{"formula": "Os", "sg": "P63/mmc", "xc": "SG4", "remark": "doubtful", "density of states within about 0.4 eV of the Fermi level [states/eV per atom]": 0.562}
{"formula": "ordered Ba₀.₅Sr₁.₅Zn", "sg": "No. 99", "case": "uniaxial strain ∥ [001]: +1%", "xc": "hybrid DFT (HSE06)", "lowest optical phonon at the zone centre (negative if imaginary) [cm⁻¹]": 29.34}